DFT results

Formula	Space group	Case	Method	Grain-interior phonon thermal conductivity parallel to a at 100 nm grain size [W/m·K]	Phonon thermal conductivity in the b direction inside one 100 nm grain [W/m·K]	κL along c in a single 100 nm grain [W/m·K]
Co1 O3 Sn1	R3c	temp. 300 K	r²SCAN+U	7.3	7.3	7.6
LiNi2P3O10	P21/m	at 300 K	r²SCAN+U	3.8	3.2	4.2
Ba3 N7 P3	P2/c	temp. 600 K	DFT (r2SCAN)	2.4	1.3	3.6
Mg3 N3 W1	Cmcm	temp. 600 K	DFT (r2SCAN)	3.9	3.8	3.5
ordered Hf₀.₈₇₅Zr₀.₁₂₅O₂	P1	temp. 600 K	DFT (r2SCAN)	3.7	3.7	3.5
Mg1 S1	R3m	temp. 600 K	DFT (r2SCAN)	9.5	9.5	8.1
Ag2 Cr3 S8 Sb1	R-3m	temp. 300 K	DFT (r2SCAN)	2.9	2.9	2.5
As3 Cs5 Ge1	Pnma	temp. 300 K	r²SCAN+rVV10	0.27	0.34	0.24